Calculated properties

crystal & space group & case & theory & surface energy γ [J/m^2] \\
\hline
BaNdFeO4 & Pnma & (010) surface & r2SCAN+U & 1.1 \\